Calculated properties

Li4H3O3Cl (space group P2_1/m)
functional: PBE
remark: doubtful
mean distance from the Cl site to its 7 nearest neighbours: 2.528 Å